compound; space group; system; functional; remark; result; lab value
orthorhombic TiAl (titanium aluminide); Pmmm, No. 47; (110) face, slab thickness = 9.5 Å; PBEsol; -; electronic density of states near the Fermi level (within about 0.2 eV) 1.147 states/eV per atom; -
trigonal Co2Ir; P-3m1, No. 164; -; PBEsol; not the ground state; "a 2.596 Å; lattice parameter c 6.135 Å"; -
B2NAs; C2/m; (010) surface, 4.0 Å film; r2SCAN; -; E_vac − E_F 4.79 eV; -
orthorhombic PtGe2 (platinum digermanide); Pnnm, No. 58; (010) face, slab thickness = 12.4 Å; PET-OMAD-S (machine-learned potential); -; surface energy σ 1.23 J/m²; -
L12 NiPt3; Pm-3m, No. 221; -; PBE; -; "electronic density of states near the Fermi level (within about 0.4 eV) 1.444 states/eV per atom; max. atomic spin moment m_s 0.887 Bohr magnetons"; -
monoclinic ordered Sn0.5Ge0.5Se2; P2/m, No. 10; -; PBE+D3(BJ); -; mean atomic volume 23.8 A^3/atom; -
monoclinic ordered W0.5Mo0.5Si2; C2/m, No. 12; (100) face, slab thickness = 7.8 Å; PBEsol; -; "mean NN distance 2.538 Å; vertical distance between the film's topmost and bottommost nuclei 6.323 Å; shortest interatomic distance 2.528 Å"; -
triclinic ReMnS4; P-1, No. 2; -; MACE-MPA-0+D3(BJ) (machine-learned potential); -; softest optical mode frequency at q = 0 (negative if unstable) 88.79 cm-1; -
ZrV2O6H2; P-3m1; sheet, 1 layer; PBE+D3(BJ); -; electron affinity (EA) 5.05 eV; -
BiSbSeTe2; C2/m; -; PET-OMat-S+D3(BJ) (machine-learned potential); -; softest optical mode frequency at q = 0 (negative if unstable) 41.88 cm-1; -
trigonal Si3CGe2; P3m1, No. 156; -; PBE; -; electronic density of states near the Fermi level (within about 0.2 eV) 0.130 states/eV per atom; -
trigonal ordered ZrS1.5Se0.5; P3m1, No. 156; neutral S vacancy (site 3 of 3), supercell size: 54 atoms, reference: pure elements; PET-MAD-S 1.6+D3(BJ) (machine-learned potential); -; formation energy E_f 3.05 eV; -
Al2NP; R-3m; (11-20) surface, 6.3 Å film; PBEsol; -; surface energy σ 0.53 J/m²; -
monoclinic SnNiLa2O6; P21/c, No. 14; -; PBE; -; mean atomic volume 13.3 A^3/atom; -
monoclinic ZrW3GeSi4; Cm, No. 8; -; r2SCAN; -; "average nearest-neighbor distance around Ge (CN = 10) 2.736 Å; average nearest-neighbor distance around Zr (CN = 10) 2.805 Å"; -
hexagonal ordered Hf0.5Zr0.5N; P-6m2, No. 187; (11-20) face, slab thickness = 7.9 Å; PET-OMat-S (machine-learned potential); -; surface energy σ 1.94 J/m²; -
tetragonal ordered Sc0.6Ga0.4N; I4/mmm, No. 139; (110) face, slab thickness = 8.8 Å; PBEsol; -; surface energy σ 1.09 J/m²; -
LiYS2; R-3m; Ti substituting for Y, 14.3% Ti; PBEsol; -; "total spin magnetic moment of the cell 1 Bohr magnetons; max. atomic spin moment m_s 0.623 Bohr magnetons"; -
Cu3TeS3Cl; R3m; Br substituting for Cl, 1 in 4; r2SCAN; -; "a 7.354 Å; lattice parameter c 10.32 Å; average nearest-neighbor distance at the 3-coordinate dopant site 2.566 Å; per-atom volume change ΔV/V_0 0.757 %"; -
orthorhombic FeB (iron monoboride); Pnma, No. 62; -; LDA; -; net spin moment 0.58 μB per atom; saturation moment per atom 0.56 μB (FeB type, bulk magnetic measurements)
In2S2Se; C2; (100) surface, 4.9 Å film; PBE; -; ionisation energy 6.01 eV; -
orthorhombic palladium monogermanide; -; (010) face, slab thickness = 8.9 Å; PBEsol; -; E_vac − E_F 4.65 eV; -
TaS2 (tantalum disulfide); -; Sb substituting for Ta in a sheet, 1 of 12 replaced; r2SCAN; doubtful: it includes the strain energy of another functional's geometry; substitutional energy 3.14 eV; -
trigonal GeC (germanium carbide); P3m1, No. 156; neutral Ge vacancy (site 4 of 5), in the carbon-rich limit, using a cell of 30 atoms; MACE-MPA-0 (machine-learned potential); -; formation energy E_f 5.59 eV; -